{"compound": "tetragonal CaO2(001)/tetragonal CuInSe2(110)", "method": "r2SCAN+rVV10 with HSE06 band edges", "valence-band edge of CaO2 above that of CuInSe2 [eV]": -1.73, "conduction-band edge of CaO2 above that of CuInSe2 [eV]": 2.64}
{"compound": "hexagonal WS2(0001)/tetragonal GeO2(110)", "method": "r2SCAN+rVV10 with HSE06 band edges", "valence-band edge of WS2 above that of GeO2 [eV]": 3.58, "conduction-band edge of WS2 above that of GeO2 [eV]": 1.34}
{"compound": "Fm-3m SrF2(110) on P4/nmm LaCuOSe(102)", "method": "r2SCAN+rVV10 with HSE06 band edges", "valence-band edge of SrF2 above that of LaCuOSe [eV]": -5.42, "conduction-band edge of SrF2 above that of LaCuOSe [eV]": 1.03}
{"compound": "trigonal MgCl2(0001)/cubic AlAs(110)", "method": "r2SCAN+rVV10 with HSE06 band edges", "valence-band edge of MgCl2 above that of AlAs [eV]": -3.24, "conduction-band edge of MgCl2 above that of AlAs [eV]": 1.78}
{"compound": "P63mc BeO(11-20) on Pnma GeS(100), fit 2", "method": "r2SCAN+rVV10 with HSE06 band edges", "valence-band edge of BeO above that of GeS [eV]": -3.32, "conduction-band edge of BeO above that of GeS [eV]": 4.58}
{"compound": "cubic SrSe(100)/cubic SrS(100)", "method": "r2SCAN+rVV10 with HSE06 band edges", "valence-band edge of SrSe above that of SrS [eV]": 0.797, "conduction-band edge of SrSe above that of SrS [eV]": 0.321}
{"compound": "F-43m CdS(110) on Fm-3m Li2Se(110)", "method": "r2SCAN+rVV10 with HSE06 band edges", "valence-band edge of CdS above that of Li2Se [eV]": -0.164, "conduction-band edge of CdS above that of Li2Se [eV]": -1.73}
{"compound": "tetragonal FeF2(101)/grossite CaAl4O7(100)", "method": "r2SCAN+rVV10 with HSE06 band edges", "valence-band edge of FeF2 above that of CaAl4O7 [eV]": 2.22, "conduction-band edge of FeF2 above that of CaAl4O7 [eV]": 0.0526}
{"compound": "Pnma SrCO3(101) on P42/nmc ZrO2(100), fit 2", "method": "r2SCAN+rVV10 with HSE06 band edges", "valence-band edge of SrCO3 above that of ZrO2 [eV]": -0.564, "conduction-band edge of SrCO3 above that of ZrO2 [eV]": 0.146}
{"compound": "rhombohedral SrCN2(11-20)/orthorhombic Zn2SnO4(100) [spinel (110)]", "method": "r2SCAN+rVV10 with HSE06 band edges", "valence-band edge of SrCN2 above that of Zn2SnO4 [eV]": 1.94, "conduction-band edge of SrCN2 above that of Zn2SnO4 [eV]": 3.53}
{"compound": "rhombohedral NaBiO3(0001)/tetragonal SnO2(101)", "method": "r2SCAN+rVV10 with HSE06 band edges", "valence-band edge of NaBiO3 above that of SnO2 [eV]": 0.595, "conduction-band edge of NaBiO3 above that of SnO2 [eV]": 0.377}
{"compound": "SiO2(101) [P4_12_12]/hexagonal WSe2(0001)", "method": "r2SCAN+rVV10 with HSE06 band edges", "valence-band edge of SiO2 above that of WSe2 [eV]": -4.41, "conduction-band edge of SiO2 above that of WSe2 [eV]": 1.73}
{"compound": "SiO2(101) [P4_12_12]/rhombohedral Ga2O3(0001)", "method": "r2SCAN+rVV10 with HSE06 band edges", "valence-band edge of SiO2 above that of Ga2O3 [eV]": 0.352, "conduction-band edge of SiO2 above that of Ga2O3 [eV]": 3.27, "observed": "the interface of SiO2 with Ga2O3: valence band offset = 0.43 eV (in size, plasma-enhanced ALD SiO2 film, XPS); the interface of SiO2 with Ga2O3 (β): conduction band offset = 3.1 eV (SiO2's edge is the higher, (010) face, SiO2 by plasma CVD)"}
{"compound": "P21 HfZrO4(001) [ferroelectric hafnia (100)] on Pca21 ZrO2(100)", "method": "r2SCAN+rVV10 with HSE06 band edges", "valence-band edge of HfZrO4 above that of ZrO2 [eV]": -0.0286, "conduction-band edge of HfZrO4 above that of ZrO2 [eV]": 0.190}
{"compound": "cubic NaBr(110)/cubic CdTe(110), coincidence cell 2", "method": "r2SCAN+rVV10 with HSE06 band edges", "valence-band edge of NaBr above that of CdTe [eV]": -1.98, "conduction-band edge of NaBr above that of CdTe [eV]": 2.07}
{"compound": "orthorhombic LaYO3(001)/cubic HfO2(110)", "method": "r2SCAN+rVV10 with HSE06 band edges", "valence-band edge of LaYO3 above that of HfO2 [eV]": -0.475, "conduction-band edge of LaYO3 above that of HfO2 [eV]": 0.449}
{"compound": "cubic ZnSe(100)/stannite Ag2ZnSnS4(001)", "method": "r2SCAN+rVV10 with HSE06 band edges", "valence-band edge of ZnSe above that of Ag2ZnSnS4 [eV]": 0.929, "conduction-band edge of ZnSe above that of Ag2ZnSnS4 [eV]": 1.95}
{"compound": "rock-salt LiF(100)/cubic ZnGa2O4(110)", "method": "r2SCAN+rVV10 with HSE06 band edges", "valence-band edge of LiF above that of ZnGa2O4 [eV]": -2.15, "conduction-band edge of LiF above that of ZnGa2O4 [eV]": 5.28}
{"compound": "cubic SrO(100)/ferroelectric orthorhombic HfO2(100)", "method": "r2SCAN+rVV10 with HSE06 band edges", "valence-band edge of SrO above that of HfO2 [eV]": 1.05, "conduction-band edge of SrO above that of HfO2 [eV]": -0.212}
{"compound": "tetragonal MgF2(100)/orthorhombic NaAlF4(010), coincidence cell 2", "method": "r2SCAN+rVV10 with HSE06 band edges", "valence-band edge of MgF2 above that of NaAlF4 [eV]": -1.30, "conduction-band edge of MgF2 above that of NaAlF4 [eV]": -0.961}
{"compound": "monoclinic Nb2O5(100)/orthorhombic GdAlO3(001)", "method": "r2SCAN+rVV10 with HSE06 band edges", "remark": "4f levels left out", "valence-band edge of Nb2O5 above that of GdAlO3 [eV]": -0.323, "conduction-band edge of Nb2O5 above that of GdAlO3 [eV]": -3.05}
{"compound": "chalcopyrite CuAlTe2(110)/cubic CdS(110)", "method": "r2SCAN+rVV10 with HSE06 band edges", "valence-band edge of CuAlTe2 above that of CdS [eV]": 1.48, "conduction-band edge of CuAlTe2 above that of CdS [eV]": 1.48}
{"compound": "cubic CaS(100)/rhombohedral CdCl2(0001)", "method": "r2SCAN+rVV10 with HSE06 band edges", "valence-band edge of CaS above that of CdCl2 [eV]": 3.66, "conduction-band edge of CaS above that of CdCl2 [eV]": 2.20}
{"compound": "cubic AgCl(110)/orthorhombic LaCrO3(100)", "method": "r2SCAN+rVV10 with HSE06 band edges", "valence-band edge of AgCl above that of LaCrO3 [eV]": -0.678, "conduction-band edge of AgCl above that of LaCrO3 [eV]": -2.73}
{"compound": "rock-salt MgO(100)/trigonal Te(10-10)", "method": "r2SCAN+rVV10 with HSE06 band edges", "valence-band edge of MgO above that of Te [eV]": -1.79, "conduction-band edge of MgO above that of Te [eV]": 4.49}
{"compound": "cubic CdSe(110)/tetragonal CdZnTe2(112) [zincblende (110)]", "method": "r2SCAN+rVV10 with HSE06 band edges", "valence-band edge of CdSe above that of CdZnTe2 [eV]": -0.820, "conduction-band edge of CdSe above that of CdZnTe2 [eV]": -0.959}
{"compound": "fluorite CaF2(110)/tetragonal BaMoO4(001)", "method": "r2SCAN+rVV10 with HSE06 band edges", "valence-band edge of CaF2 above that of BaMoO4 [eV]": -1.74, "conduction-band edge of CaF2 above that of BaMoO4 [eV]": 2.22}
{"compound": "monoclinic Nb2O5(100)/monoclinic ZrSe3(001)", "method": "r2SCAN+rVV10 with HSE06 band edges", "valence-band edge of Nb2O5 above that of ZrSe3 [eV]": -2.71, "conduction-band edge of Nb2O5 above that of ZrSe3 [eV]": 0.455}
{"compound": "cubic KCl(100)/orthorhombic BaTiO3(100)", "method": "r2SCAN+rVV10 with HSE06 band edges", "valence-band edge of KCl above that of BaTiO3 [eV]": -0.316, "conduction-band edge of KCl above that of BaTiO3 [eV]": 2.76}
{"compound": "tetragonal SnF4(001)/tetragonal YPO4(110)", "method": "r2SCAN+rVV10 with HSE06 band edges", "valence-band edge of SnF4 above that of YPO4 [eV]": -1.76, "conduction-band edge of SnF4 above that of YPO4 [eV]": -4.09}
{"compound": "cubic PbS(100)/cubic InAs(100)", "method": "r2SCAN+rVV10 with HSE06 band edges", "valence-band edge of PbS above that of InAs [eV]": -0.254, "conduction-band edge of PbS above that of InAs [eV]": -0.102}
{"compound": "zinc-blende ZnTe(110)/rhombohedral Al2O3(0001)", "method": "r2SCAN+rVV10 with HSE06 band edges", "valence-band edge of ZnTe above that of Al2O3 [eV]": 2.62, "conduction-band edge of ZnTe above that of Al2O3 [eV]": -3.54}